We ran DD-r²SCAN on Ti substituting for Al (TiAl) in aluminum arsenide AlAs (net spin 1 μB at charge 0 and 2 μB at charge -1) and found that its mass-weighted displacement ΔQ between charge states 0 and -1 is 1.23 amu^½ Å and its largest shift in atomic position between the relaxed 0 and -1 charge states is 0.05 Å.

When Mo(N(CH3)2)4 adsorbed on Mo(321) precovered with 3.0 N(CH3)2 per nm² (1.67 nm² cell) is calculated with r²SCAN+rVV10//rev-vdW-DF2 (remark: the same calculation in rev-vdW-DF2 missed its lab check on clean surfaces), the adsorption energy E_ads (negative = bound) is -2.50 eV.

When SiH3Br* dissociation to SiH2Br* and H* on C54-phase TiSi2(131) with mixed Si/Ti termination (indexed with a < b < c) is calculated with RPBE//rev-vdW-DF2 (remark: not checked against measurements), the reaction energy relative to isolated adsorbed species, without coadsorbate interactions is -0.26 eV.

When a free-standing (110) nanofilm (thickness 1.14 nm) of tungsten silicide WSi2 (space group I4/mmm) (5 atomic layers, with 5.6 N atoms/nm² adsorbed in an ordered layer on the top face, 300 K, current along [1-10]) is calculated with PBEsol + non-self-consistent spin-orbit coupling on rescaled r²SCAN geometries (remark: not checked against measurements), the ballistic electrical conductance per unit width with a rigid -0.2 eV shift of the Fermi level is 5.97 G₀/nm, the ballistic electrical conductance per unit width with a rigid -0.1 eV shift of the Fermi level is 5.90 G₀/nm, the ballistic electrical conductance per unit width with a rigid +0.1 eV shift of the Fermi level is 6.42 G₀/nm and the ballistic electrical conductance per unit width with a rigid +0.2 eV shift of the Fermi level is 5.18 G₀/nm.